Simulation summary

With SevenNet-l3i5 (machine-learned potential), we obtain for LiMgF3 [Pm-3m] a formation energy of -3.14 eV per atom.
Calculations on cubic Ni4N with SCAN (remark: doubtful: it includes the strain energy of another functional's geometry) yield a formation energy of 0.12 eV per atom.
With MACE-MPA-0 (machine-learned potential), we obtain for Sc2OSeTe [P1] a formation energy of -2.00 eV per atom.
With WC, we obtain for Ba2TiPbO6 [Fm-3m] a formation energy of -2.67 eV per atom.